Calculations on the (12-32) surface of Sr3CaZrO6 (space group R-3c) with r2SCAN yield an E<sub>surf</sub> of 1.13 J m-2.
Calculations on Ga<sub>6</sub>Mg<sub>4</sub>Se<sub>13</sub>(321) (space group I-43m) with r2SCAN+rVV10 (remark: perhaps lowered by a distortion) yield an E<sub>surf</sub> of 0.39 J m-2.
Calculations on the (110) surface of Ca3Lu2Ge3O12 (space group Ia-3d) with r2SCAN yield an E<sub>surf</sub> of 1.77 J m-2.
Calculations on PbGe<sub>51</sub>(12-32) (space group R3) with r2SCAN yield an E<sub>surf</sub> of 1.11 J m-2.
With r2SCAN+rVV10, we obtain for WNa<sub>5</sub>SbSe<sub>8</sub>(001) (space group P-4) (remark: may be polar) an E<sub>surf</sub> of 0.37 J m-2.
With r2SCAN, we obtain for the (20-1) surface of Os2Ga5Si (space group C2/m) an E<sub>surf</sub> of 1.13 J m-2.
With r2SCAN, we obtain for Mo<sub>7</sub>V(112) (space group P4/mmm) an E<sub>surf</sub> of 3.05 J m-2.
With r2SCAN, we obtain for the (110) surface of BaTiO3 (space group C2221) an E<sub>surf</sub> of 0.83 J m-2.
Calculations on Hf<sub>2</sub>CsTe<sub>3</sub>(10-12) (space group P-6m2) with r2SCAN (remark: perhaps lowered by a distortion) yield an E<sub>surf</sub> of 0.41 J m-2.
With r2SCAN, we obtain for orthorhombic perovskite TcSrO<sub>3</sub>(121) (space group Pnma) an E<sub>surf</sub> of 1.48 J m-2.
With r2SCAN, we obtain for the (100) surface of Gd8Si4O19 (space group P21) an E<sub>surf</sub> of 0.87 J m-2.
Calculations on Ga<sub>4</sub>Sc<sub>2</sub>O<sub>9</sub>(100) (space group C2/m) (differently terminated) with r2SCAN yield an E<sub>surf</sub> of 0.70 J m-2.